compound  space group  system  method  remark  result
orthorhombic Ti2NbCo8Cu  Pmm2, No. 25  +1% biaxial strain parallel to (001)  DFT-r2SCAN  -  density of states within about 0.4 eV of the Fermi level 1.300 states/eV per atom; energy relative to the unstrained cell 2.589 meV/atom; mean in-plane stress, positive in tension 3.561 GPa
tetragonal Co3NiSi8  I4/mmm, No. 139  [110] axis strained uniaxially by +1.5%  DFT-PBE  -  density of states within about 0.4 eV of the Fermi level 0.281 states/eV per atom; energy relative to the unstrained cell 1.812 meV/atom; uniaxial stress, positive in tension 2.854 GPa
monoclinic Ti4S7Te  Pm, No. 6  +1% biaxial strain parallel to (001)  PBE+D3(BJ)  doubtful  density of states within about 0.4 eV of the Fermi level 0.466 states/eV per atom
hexagonal TiP  P6_3/mmc, No. 194  -  DFT-r2SCAN  -  density of states within about 0.4 eV of the Fermi level 0.647 states/eV per atom; spin polarisation near the Fermi level 9.69 %; largest spin moment on one atom 0.359 μB